A neutral vacant lithium site in cubic Na2LiRhH6 [Fm-3m, no. 225] (40-atom simulation cell, with respect to the elemental phases) was studied in DFT (r2SCAN), where its defect formation enthalpy ΔH_f equals 3.58 eV.
Within DFT-PBEsol, a neutral vacant selenium site (site 2 of 3) in rhombohedral La8Ge3Se5 [R-3m, no. 166] (32-atom simulation cell, with respect to the elemental phases) is found to have a defect formation enthalpy ΔH_f of 4.94 eV.
Within DFT (r2SCAN), the (100) surface of tetragonal Ta3Mo5 [I4mm, no. 107] (9.0 Å slab) is found to have a vacuum work function of 4.58 eV.
Within vdW-DF-cx, the (11-20) surface of LiBC [P63/mmc] (8.2 Å film) is found to have an IP of 4.62 eV.
Calcium incorporated on the lanthanum sublattice in rhombohedral LaCuO3 [R-3c, no. 167] (1 out of 8) was studied in PBEsol+DMFT, where its largest paramagnetic-state d-shell local moment at long times equals 0.066 μB and its largest instantaneous d-shell moment m_inst equals 0.937 μB.
Within DFT (r2SCAN), an isolated sheet of rhombohedral InSbO3 [R-3, no. 148] (number of layers: 2) is found to have an IP of 5.75 eV.
An isolated sheet of orthorhombic ScTe3 [Cmcm, no. 63] (number of layers: 2) was studied in TASK, where its electronic density of states near the Fermi level (within about 0.2 eV) equals 0.178 states/eV per atom.
Within PET-OMAD-S (machine-learned potential), monoclinic Hf8NbC6 [C2/m, no. 12] is found to have a mean atomic volume of 14.4 Å³ per atom.